silicon (100)-(2×1) with a single chlorine on each dimer atom, etch step (*Si)2(*SiCl)Si• + C2F6(g) → (*Si)2(*SiCl)SiF + CF3(CF2)(g) (the dangling bond taking F from C2F6), 1.18 nm² supercell | r²SCAN+rVV10 (remark: this method missed its lab check on barriers; semilocal DFT tends to lower or remove radicals' barriers) | Ea from the adsorbed state: 0.99 eV | saddle-point energy relative to the separated reactants: 0.75 eV | barrier for the reverse step, starting from the adsorbed products: 1.43 eV | maximum energy climb along the path through desorption, from any state to a later one: 0.99 eV
a-SiO2 (4.1 OH/nm²), reaction C4H11O3Si* + H* → Si(nBu)(OH)3 at a full inhibitor layer of butyltrihydroxysilane (bound by Si(nBu)(OH)3 + H* → SiC4H11O2* + H2O; 2.8 per nm²), surface cell area 1.45 nm² | rev-vdW-DF2//r²SCAN+rVV10 (remark: r2SCAN+rVV10 missed its lab check on layers' densities and losses; a higher saddle may lie on the way; one patch of a glass that a learned potential made; the saddle covers only part of the step; the slab has a lower form) | kinetic barrier: 1.64 eV